With SevenNet-0 (machine-learned potential), we obtain for WTaCN (Cm, monoclinic) (+4.5% uniaxial strain along [010], other dimensions held) an energy difference ΔE with respect to the unstrained lattice of 30.82 meV/atom and a longitudinal stress in uniaxial tension (+) or compression (−) of 19.09 GPa.